- In3AsP2 [Cc], (13-3) surface: r2SCAN surface energy σ 0.67 J/m^2
- (101) ErIrGe$_{2}$ surface [Immm]: r2SCAN surface energy σ 1.48 J/m^2